Crystal	Symmetry	Method	Volume [Å³ per atom]
tetragonal Ba3CaS4	I4/mmm, no. 139	DFT (PBEsol)	29.6